First-principles data

1. Ca3In2As4 in Pnnm, at 300 K: r²SCAN+rVV10 lattice thermal conductivity κ_L 2.0 W/m-K, k_L (no isotope scattering) 2.0 W/m-K, phonon thermal conductivity κ_ph in grains of size 100 nm 1.5 W/m-K, lattice component of thermal diffusivity 1.3 mm²/s, isochoric heat capacity per unit volume 1.55 MJ/(m³ K), heat-capacity-weighted anharmonic linewidth (% of frequency) 1.9
2. Sr4Al6O12S in I-43m: r²SCAN maximum longitudinal piezoelectric coefficient e_33* 0.75 C/m², maximum longitudinal piezoelectric strain coefficient 9.7 pC/N, largest shear piezoelectric strain coefficient 16.8 pC/N, hydrostatic d coefficient magnitude 0.0 pC/N, maximum longitudinal piezoelectric voltage coefficient 104 mV m/N, largest squared electromechanical coupling coefficient for thickness vibration 4.7 %